Calculated properties

Task: estimate the LAK + Boltzmann transport with a constant mean free path result for ZrNiH (space group Cmcm) (r2SCAN structure, axes a < c < b) (remark: the same calculation in r2SCAN missed its lab check; so anisotropic that a polycrystal's value can lie far from the mean).
Answer: apparent carrier density from the size of the mean Hall coefficient at 295 K 11.9 ×10²² cm⁻³ and Hall mobility at 295 K per nm of mean free path 0.494 cm²/(V s)

Task: estimate the r2SCAN + Boltzmann transport with a constant mean free path result for Ga2Ni4La3 (space group C2/m) (r2SCAN structure, axes b < c < a) (remark: this method missed its lab check; the bands' parts of the mean Hall coefficient nearly cancel, so unequal scattering could change even its sign).
Answer: apparent carrier density from the size of the mean Hall coefficient at 295 K 3.73 ×10²² cm⁻³ and Hall mobility at 295 K per nm of mean free path 0.919 cm²/(V s)

Task: estimate the LAK + Boltzmann transport with a constant mean free path result for AlB2-type TiB2 (r2SCAN structure) (remark: the same calculation in r2SCAN missed its lab check).
Answer: apparent carrier density from the size of the mean Hall coefficient at 295 K 0.339 ×10²² cm⁻³ and Hall mobility at 295 K per nm of mean free path 8.43 cm²/(V s)

Task: estimate the PBEsol + Boltzmann transport with a constant mean free path result for ScGe2 (space group Cmcm) (r2SCAN structure, axes c < a < b) (remark: the same calculation in r2SCAN missed its lab check; so anisotropic that a polycrystal's value can lie far from the mean).
Answer: apparent carrier density from the size of the mean Hall coefficient at 295 K 3.30 ×10²² cm⁻³ and Hall mobility at 295 K per nm of mean free path 1.49 cm²/(V s)

Q: What does r2SCAN + SOC + Boltzmann transport with a constant mean free path give for Zr2CS MAX phase (space group P63/mmc) (r2SCAN structure) (remark: the same calculation in r2SCAN missed its lab check; so anisotropic that a polycrystal's value can lie far from the mean)?
A: The apparent carrier density from the size of the mean Hall coefficient at 295 K is 0.315 ×10²² cm⁻³ and the Hall mobility at 295 K per nm of mean free path is 6.64 cm²/(V s).

Task: estimate the r2SCAN + Boltzmann transport with a constant mean free path result for NiLa (space group Cmcm) (r2SCAN structure, axes a < c < b) (remark: this method missed its lab check; so anisotropic that a polycrystal's value can lie far from the mean).
Answer: apparent carrier density from the size of the mean Hall coefficient at 295 K 6.46 ×10²² cm⁻³ and Hall mobility at 295 K per nm of mean free path 0.822 cm²/(V s)

Task: estimate the LAK + Boltzmann transport with a constant mean free path result for AlB2-type TaB2 (space group P6/mmm) (r2SCAN structure) (remark: the same calculation in r2SCAN missed its lab check).
Answer: apparent carrier density from the size of the mean Hall coefficient at 295 K 5.59 ×10²² cm⁻³ and Hall mobility at 295 K per nm of mean free path 1.96 cm²/(V s)

Q: What does PBEsol + Boltzmann transport with a constant mean free path give for Ni3Nb (space group Pmmn) (r2SCAN structure, axes a < c < b) (remark: the same calculation in r2SCAN missed its lab check; so anisotropic that a polycrystal's value can lie far from the mean)?
A: The apparent carrier density from the size of the mean Hall coefficient at 295 K is 3.53 ×10²² cm⁻³ and the Hall mobility at 295 K per nm of mean free path is 1.34 cm²/(V s).

Q: What does PBEsol + Boltzmann transport with a constant mean free path give for MgZn2-type Mg2Ba (r2SCAN structure) (remark: the same calculation in r2SCAN missed its lab check; so anisotropic that a polycrystal's value can lie far from the mean)?
A: The apparent carrier density from the size of the mean Hall coefficient at 295 K is 0.955 ×10²² cm⁻³ and the Hall mobility at 295 K per nm of mean free path is 2.84 cm²/(V s).

Task: estimate the r2SCAN + SOC + Boltzmann transport with a constant mean free path result for CdCu2Zr (space group Fm-3m) (r2SCAN structure) (remark: the same calculation in r2SCAN missed its lab check).
Answer: apparent carrier density from the size of the mean Hall coefficient at 295 K 1.66 ×10²² cm⁻³ and Hall mobility at 295 K per nm of mean free path 2.37 cm²/(V s)

Q: What does PBEsol + Boltzmann transport with a constant mean free path give for Zr5Te4 (space group I4/m) (r2SCAN structure) (remark: the same calculation in r2SCAN missed its lab check)?
A: The apparent carrier density from the size of the mean Hall coefficient at 295 K is 2.88 ×10²² cm⁻³ and the Hall mobility at 295 K per nm of mean free path is 0.849 cm²/(V s).

Task: estimate the PBEsol + Boltzmann transport with a constant mean free path result for InCd3 (space group Pm-3m) (r2SCAN structure) (remark: the same calculation in r2SCAN missed its lab check; the lattice has imaginary phonons at 295 K in one or more functionals).
Answer: apparent carrier density from the size of the mean Hall coefficient at 295 K 24.4 ×10²² cm⁻³ and Hall mobility at 295 K per nm of mean free path 0.296 cm²/(V s)

Q: What does r2SCAN + Boltzmann transport with a constant mean free path give for Ti2SnC MAX phase (space group P63/mmc) (r2SCAN structure) (remark: this method missed its lab check; so anisotropic that a polycrystal's value can lie far from the mean)?
A: The apparent carrier density from the size of the mean Hall coefficient at 295 K is 4.14 ×10²² cm⁻³ and the Hall mobility at 295 K per nm of mean free path is 1.15 cm²/(V s).

Q: What does PBEsol + Boltzmann transport with a constant mean free path give for orthorhombic Cu3Ge (r2SCAN structure, axes a < c < b) (remark: the same calculation in r2SCAN missed its lab check)?
A: The apparent carrier density from the size of the mean Hall coefficient at 295 K is 4.85 ×10²² cm⁻³ and the Hall mobility at 295 K per nm of mean free path is 1.34 cm²/(V s).

Task: estimate the r2SCAN + Boltzmann transport with a constant mean free path result for TlMg2Li (space group Fm-3m) (r2SCAN structure) (remark: this method missed its lab check; the lattice has imaginary phonons at 295 K in one or more functionals; the bands' parts of the mean Hall coefficient nearly cancel, so unequal scattering could change even its sign).
Answer: apparent carrier density from the size of the mean Hall coefficient at 295 K 4.45 ×10²² cm⁻³ and Hall mobility at 295 K per nm of mean free path 0.581 cm²/(V s)

Q: What does LAK + Boltzmann transport with a constant mean free path give for Ni3Ti-type Pt3Zr (r2SCAN structure) (remark: the same calculation in r2SCAN missed its lab check; so anisotropic that a polycrystal's value can lie far from the mean)?
A: The apparent carrier density from the size of the mean Hall coefficient at 295 K is 1.37 ×10²² cm⁻³ and the Hall mobility at 295 K per nm of mean free path is 0.774 cm²/(V s).

Q: What does r2SCAN + SOC + Boltzmann transport with a constant mean free path give for ScGe (space group Cmcm) (r2SCAN structure, axes c < a < b) (remark: the same calculation in r2SCAN missed its lab check; so anisotropic that a polycrystal's value can lie far from the mean)?
A: The apparent carrier density from the size of the mean Hall coefficient at 295 K is 2.40 ×10²² cm⁻³ and the Hall mobility at 295 K per nm of mean free path is 1.64 cm²/(V s).

Q: What does PBEsol + Boltzmann transport with a constant mean free path give for TaFeP (space group Pnma) (r2SCAN structure, axes b < a < c) (remark: the same calculation in r2SCAN missed its lab check)?
A: The apparent carrier density from the size of the mean Hall coefficient at 295 K is 1.70 ×10²² cm⁻³ and the Hall mobility at 295 K per nm of mean free path is 0.955 cm²/(V s).

Q: What does LAK + Boltzmann transport with a constant mean free path give for Rh3Li2B2 (space group Pbam) (r2SCAN structure, axes c < a < b) (remark: the same calculation in r2SCAN missed its lab check; the mean Hall coefficient's sign depends on the scattering that is assumed)?
A: The apparent carrier density from the size of the mean Hall coefficient at 295 K is 6.99 ×10²² cm⁻³ and the Hall mobility at 295 K per nm of mean free path is 0.398 cm²/(V s).

Task: estimate the LAK + Boltzmann transport with a constant mean free path result for Sn3Zr5 (space group P63/mcm) (r2SCAN structure) (remark: the same calculation in r2SCAN missed its lab check).
Answer: apparent carrier density from the size of the mean Hall coefficient at 295 K 2.32 ×10²² cm⁻³ and Hall mobility at 295 K per nm of mean free path 0.900 cm²/(V s)

Q: What does r2SCAN + Boltzmann transport with a constant mean free path give for ZrKS2 (space group R-3m) (r2SCAN structure) (remark: this method missed its lab check; the lattice has imaginary phonons at 295 K in one or more functionals; so anisotropic that a polycrystal's value can lie far from the mean)?
A: The apparent carrier density from the size of the mean Hall coefficient at 295 K is 1.77 ×10²² cm⁻³ and the Hall mobility at 295 K per nm of mean free path is 1.76 cm²/(V s).

Q: What does r2SCAN + SOC + Boltzmann transport with a constant mean free path give for A15 V3As (r2SCAN structure) (remark: the same calculation in r2SCAN missed its lab check)?
A: The apparent carrier density from the size of the mean Hall coefficient at 295 K is 0.823 ×10²² cm⁻³ and the Hall mobility at 295 K per nm of mean free path is 3.09 cm²/(V s).

Q: What does r2SCAN + SOC + Boltzmann transport with a constant mean free path give for LaCo2B2 (space group I4/mmm) (r2SCAN structure) (remark: the same calculation in r2SCAN missed its lab check)?
A: The apparent carrier density from the size of the mean Hall coefficient at 295 K is 2.89 ×10²² cm⁻³ and the Hall mobility at 295 K per nm of mean free path is 1.46 cm²/(V s).

Task: estimate the LAK + Boltzmann transport with a constant mean free path result for PtSn4 (space group Ccce) (r2SCAN structure, axes c < a < b) (remark: the same calculation in r2SCAN missed its lab check).
Answer: apparent carrier density from the size of the mean Hall coefficient at 295 K 1.17 ×10²² cm⁻³ and Hall mobility at 295 K per nm of mean free path 1.87 cm²/(V s)

Q: What does r2SCAN + Boltzmann transport with a constant mean free path give for PbTi2C MAX phase (r2SCAN structure) (remark: this method missed its lab check; so anisotropic that a polycrystal's value can lie far from the mean)?
A: The apparent carrier density from the size of the mean Hall coefficient at 295 K is 2.50 ×10²² cm⁻³ and the Hall mobility at 295 K per nm of mean free path is 1.97 cm²/(V s).

Q: What does HSE06 + Boltzmann transport with a constant mean free path give for CaGaSn (space group P63/mmc) (r2SCAN structure) (remark: the same calculation in r2SCAN missed its lab check)?
A: The apparent carrier density from the size of the mean Hall coefficient at 295 K is 0.158 ×10²² cm⁻³ and the Hall mobility at 295 K per nm of mean free path is 3.92 cm²/(V s).

Task: estimate the HSE06 + Boltzmann transport with a constant mean free path result for Ta3Bi2S6 (space group P63/mcm) (r2SCAN structure) (remark: the same calculation in r2SCAN missed its lab check).
Answer: apparent carrier density from the size of the mean Hall coefficient at 295 K 0.410 ×10²² cm⁻³ and Hall mobility at 295 K per nm of mean free path 4.31 cm²/(V s)

Q: What does r2SCAN + Boltzmann transport with a constant mean free path give for Nb2CP MAX phase (r2SCAN structure) (remark: this method missed its lab check)?
A: The apparent carrier density from the size of the mean Hall coefficient at 295 K is 5.16 ×10²² cm⁻³ and the Hall mobility at 295 K per nm of mean free path is 0.973 cm²/(V s).

Task: estimate the r2SCAN + Boltzmann transport with a constant mean free path result for delta-SnAu (r2SCAN structure) (remark: this method missed its lab check).
Answer: apparent carrier density from the size of the mean Hall coefficient at 295 K 4.02 ×10²² cm⁻³ and Hall mobility at 295 K per nm of mean free path 1.40 cm²/(V s)

Task: estimate the r2SCAN + SOC + Boltzmann transport with a constant mean free path result for LaIr2B2C (space group I4/mmm) (r2SCAN structure) (remark: the same calculation in r2SCAN missed its lab check).
Answer: apparent carrier density from the size of the mean Hall coefficient at 295 K 1.93 ×10²² cm⁻³ and Hall mobility at 295 K per nm of mean free path 2.40 cm²/(V s)

Task: estimate the LAK + Boltzmann transport with a constant mean free path result for Ir4Ca3Si4 (space group I-43m) (r2SCAN structure) (remark: the same calculation in r2SCAN missed its lab check).
Answer: apparent carrier density from the size of the mean Hall coefficient at 295 K 8.02 ×10²² cm⁻³ and Hall mobility at 295 K per nm of mean free path 0.235 cm²/(V s)

Task: estimate the r2SCAN + Boltzmann transport with a constant mean free path result for AuTi3H3 (space group Pm-3n) (r2SCAN structure) (remark: this method missed its lab check).
Answer: apparent carrier density from the size of the mean Hall coefficient at 295 K 1.72 ×10²² cm⁻³ and Hall mobility at 295 K per nm of mean free path 2.12 cm²/(V s)